{"compound": "monoclinic HfO₂", "space_group": "P2₁/c, #14", "system": "Ir dopant on a Hf site (Ir_Hf), charge 0, spin 1/2, about C1 symmetry, nucleus: Ir with 6 O at 1.94 to 2.13 Å, part of the defect and with the most spin", "method": "HSE", "remark": "transition-metal guests' couplings missed their lab check; much of the isotropic part may be the PAW potential's error; the PAW potential made test molecules' isotropic parts too large; the orbital term is left out, and may be large; the isotropic part lacks core polarization; in a test radical the isotropic part was over 25% off the all-electron value", "principal ¹⁹³Ir hyperfine value (smallest in size) [MHz]": -18.5, "principal ¹⁹³Ir hyperfine value (middle in size) [MHz]": -56.6, "principal ¹⁹³Ir hyperfine value (largest in size) [MHz]": -97.2}